Relaxed structures from a DFT study of the gas-phase oxidative addition NbCp(CO)3 + HI → NbHCpI(CO)3

They can include metastable forms and fragments. Learned potentials proposed many of the starting structures.

A free molecule (8 C, 6 H, 1 I, 1 Nb and 3 O atoms, singlet), relaxed in ωB97X-D3(BJ):
19
pbc="F F F"
Nb 0.204 -0.51 -0.359
C -1.103 1.49 -0.34
H -1.841 1.711 -1.11
C 0.242 1.931 -0.339
H 0.731 2.483 -1.139
C 0.866 1.45 0.837
H 1.901 1.635 1.126
C -0.105 0.721 1.595
H 0.046 0.288 2.583
C -1.332 0.746 0.862
H -2.286 0.335 1.188
C -0.543 -2.02 0.838
O -0.951 -2.868 1.492
C 2.175 -1.124 0.253
O 3.208 -1.476 0.558
C -1.285 -1.052 -1.816
O -2.052 -1.366 -2.589
H 0.478 -2.199 -0.874
I 1.648 -0.176 -2.766

The reactants' complex (8 C, 6 H, 1 I, 1 Nb and 3 O atoms, singlet), relaxed in ωB97X-D3(BJ):
19
pbc="F F F"
Nb 0.253 -0.179 -0.433
C -0.671 -0.512 1.709
H -0.428 -1.406 2.282
C -0.003 0.744 1.796
H 0.851 0.976 2.432
C -0.669 1.647 0.93
H -0.392 2.688 0.764
C -1.745 0.967 0.3
H -2.458 1.403 -0.399
C -1.751 -0.374 0.785
H -2.48 -1.142 0.53
C -0.403 -0.572 -2.358
O -0.824 -0.824 -3.401
C 2.233 -0.738 -0.2
O 3.329 -1.046 -0.028
C 0.309 -2.214 -0.697
O 0.337 -3.356 -0.847
I 1.532 1.854 -1.924
H 2.983 2.083 -1.24
